DFT results

Ni2AuSn4 (R-3m, No. 166)
functional: DFT-PBEsol
remark: not checked against measurements
ballistic conductance per area (across the (0001) plane): 0.465 ×10¹⁵ S/m²
ballistic conductance per area (across the (10-10) plane): 0.703 ×10¹⁵ S/m²
ballistic conductance per area (across the (11-20) plane): 0.681 ×10¹⁵ S/m²
ballistic conductance per area (across the (10-11) plane): 0.702 ×10¹⁵ S/m²
ballistic conductance per area (mean over all planes): 0.611 ×10¹⁵ S/m²